ScIn2Al3N6 (Cm, #8), neutral Al antisite on the In site (site 2 of 2), 36-atom simulation cell, with respect to the elemental phases | PBEsol | defect formation enthalpy ΔHf: -3.12 eV
AuAg5Te8 (I-4, #82), neutral Ag interstitial, 28-atom simulation cell, with respect to the elemental phases | r2SCAN+SOC (remark: doubtful: it includes the strain energy of another functional's geometry) | defect formation enthalpy ΔHf: 0.29 eV
ScMnPt2 (P4/mmm, #123), neutral vacant Sc site, 32-atom simulation cell, with respect to the elemental phases | PET-OMat-S (machine-learned potential) | defect formation enthalpy ΔHf: 3.04 eV
In5GaP4As2 (P-4m2), neutral In vacancy (next to 4 As), 24-atom cell, from the pure elements | r2SCAN | defect formation enthalpy ΔHf: 3.94 eV